| Crystal | Symmetry | Theory | Theoretical E_onset − Eg [eV] | Energy at which direct absorption first reaches 10 per micrometre [eV] | Direct absorption coefficient at 589 nm [per μm] | Photovoltaic efficiency limit of a 0.5 μm film from direct optical transitions [%] |
|---|---|---|---|---|---|---|
| Sr5GeSb2 | Pnma | r²SCAN+rVV10 shifted to the HSE06 gap | 0.20 | 1.49 | 27 | 24.7 |